Simulation summary

Calculations on the (110) surface of CoV (Pm-3m) (12.1 Å film) with N12 yield a magnetic moment of 0.64 Bohr magnetons per atom.

With SG4, we obtain for a neutral H interstitial in V3W (Fm-3m) (32-atom cell) a D(E) averaged from about 0.4 eV below to about 0.4 eV above E_F of 1.275 states/eV per atom.

Calculations on Pt4In (I4/m) with HISS yield a D(E) averaged from about 0.2 eV below to about 0.2 eV above E_F of 0.611 states/eV per atom.

Calculations on the (001) surface of eta-AuSn4 (Ccce) (9.8 Å film) with SevenNet-l3i5 (machine-learned potential) yield a surface energy per unit area of 0.29 J m-2.

Calculations on NbRu3Si2 (P4/mmm) with DFT (r2SCAN) yield an a of 2.915 Å and a unit cell dimension c of 9.488 Å.

With r2SCAN+SOC, we obtain for the (1 1 0) facet of Zr2TiAu (P4/mmm) (thickness t = 8.8 Å) (remark: doubtful: it includes the strain energy of another functional's geometry) a surface energy per unit area of 1.66 J m-2.

Calculations on Ca2SCl2 (R-3m) with MACE-MPA-0+D3(BJ) (machine-learned potential) (remark: without LO-TO splitting) yield a top zone-centre optical mode of 298 1/cm.

Calculations on Cs2BiF6 (Fm-3m) with DFT (r2SCAN) yield a cell volume per atom of 22.4 Å^3/atom.